Calculated properties

According to r²SCAN+D4, Al4HfS8 (P2/m) has a formation energy from the elements of -1.3 eV per atom. At the r²SCAN level, tetragonal YKCs$_2$H$_6$ (P4/mmm) shows a formation energy from the elements of -0.3 eV per atom. At the r²SCAN level, Ru4IrSi5 (R-3m) shows a formation energy from the elements of -0.6 eV per atom. According to r²SCAN, rhombohedral Sc$_2$CO (R-3m) has a formation energy from the elements of -2.1 eV per atom. At the r²SCAN level, beta-lithium nitride shows a formation energy from the elements of -0.4 eV per atom. Experimentally, Li3N (hexagonal, P6/mmm) has a formation enthalpy of -164.8 kJ/mol, or -0.427 eV/atom (298 K). At the r²SCAN level, trigonal ZnCaBa (P-3m1) shows a formation energy from the elements of -0.1 eV per atom. According to r²SCAN, Ti3Sn9O16 (C222) has a formation energy from the elements of -2.0 eV per atom. At the r²SCANh level, NaY11Zr3TcO24 (P1) shows a formation energy from the elements of -3.6 eV per atom. According to r²SCAN, trigonal OsC$_3$O$_3$F$_2$ (P3$_1$) has a formation energy from the elements of -1.2 eV per atom. According to r²SCAN+rVV10, Cs9Ag3Sb2I6 (R-3m) has a formation energy from the elements of -1.2 eV per atom. At the r²SCAN level, Y5Rh2Pd13 (P4/mmm) shows a formation energy from the elements of -0.8 eV per atom. At the r²SCAN level, monoclinic Hf$_4$BaN$_6$ (P2/m) shows a formation energy from the elements of -1.8 eV per atom.